{"formula": "InZn3Ca", "sg": "I4mm", "case": "+2% (100) biaxial strain", "xc": "r2SCAN", "volume [Å³/atom]": 21}
{"formula": "Sn5NiU", "sg": "P4/mmm", "xc": "PBEsol", "energy of formation [eV/atom]": -0.1}
{"formula": "Sn3GaIn2Ag2", "sg": "C222", "case": "+2% (100) biaxial strain", "xc": "PBEsol", "remark": "doubtful", "density of states within about 0.2 eV of the Fermi level [states/eV per atom]": 0.342}
{"formula": "SnHgCuAgSe4", "sg": "Aem2", "xc": "LDA", "volume [Å³/atom]": 26}
{"formula": "GaNiHf", "sg": "P-62m", "xc": "WC", "density of states within about 0.2 eV of the Fermi level [states/eV per atom]": 0.324}
{"formula": "VNbMgO6", "sg": "Cm", "xc": "HSE06", "remark": "doubtful", "mean electron mass [m_e]": 2.19}
{"formula": "CaAu2Sn7", "sg": "I4/mmm", "case": "+2.25% uniaxial strain along [001]", "xc": "HSE06", "density of states within about 0.2 eV of the Fermi level [states/eV per atom]": 0.379}
{"formula": "Zn2Rh4HfSi", "sg": "P4/mmm", "xc": "HSE06", "density of states within about 0.2 eV of the Fermi level [states/eV per atom]": 0.157, "shear modulus (Hill average) [GPa]": 84.99, "Young's modulus (Hill average) [GPa]": 225.3, "elastic constant C11 [GPa]": 324.9, "elastic constant C12 [GPa]": 135.8, "elastic constant C13 [GPa]": 184.7}
{"formula": "Sn3Mg2Pb3S8", "sg": "Cm", "xc": "PBEsol", "mean distance from the Mg site to its 6 nearest neighbours [Å]": 2.682}
{"formula": "Cd2Cu4SiGeS8", "sg": "Amm2", "xc": "PBEsol", "mean electron mass [m_e]": 0.13}
{"formula": "AuCuSr4Sb2", "sg": "P4/mmm", "case": "using the Sr4CuAuBi2 cell parameters", "xc": "PBEsol", "shear modulus (Hill average) [GPa]": 22.39, "Young's modulus (Hill average) [GPa]": 55.26, "elastic constant C11 [GPa]": 63.34, "elastic constant C12 [GPa]": 26.48, "elastic constant C13 [GPa]": 14.53}
{"formula": "oxammite (C2H10N2O5)", "xc": "HSE06+D3(BJ)", "calculated smallest direct gap [eV]": 5.144, "hole mass (harmonic mean over directions) [m_e]": 4.676}
{"formula": "CuAu-I-type MnRh", "xc": "PBEsol", "transverse speed of sound in a polycrystal [km/s]": 3.626, "elastic Debye temperature [K]": 513.1}
{"formula": "Zr2MnCu", "sg": "Immm", "case": "-1.5% biaxial strain in the (001) plane", "xc": "MACE-MPA-0 (machine-learned potential)", "volume [Å³/atom]": 17}
{"formula": "ScGaN2", "sg": "P-3m1", "xc": "HLE16", "hole mass (harmonic mean over directions) [m_e]": 0.394}
{"formula": "AlLiCs2H6", "sg": "Fm-3m", "xc": "SevenNet-l3i5 (machine-learned potential)", "elastic constant C11 [GPa]": 22.28, "elastic constant C12 [GPa]": 23.60, "elastic constant C44 [GPa]": 25.30}